First-principles data

Al4SnSiSe2 (I-4) by r2SCAN+D3(BJ) => energy of formation -0.30 eV/atom
LaHCl2 (R3m) by SCAN (remark: doubtful: it includes the strain energy of another functional's geometry) => energy of formation -2.13 eV/atom
Pd2TaHf3 (P4mm) by LDA (remark: doubtful: it includes the strain energy of another functional's geometry) => energy of formation -0.40 eV/atom
Ta4SiCN2 (Pmm2) by HSE06 => energy of formation -0.45 eV/atom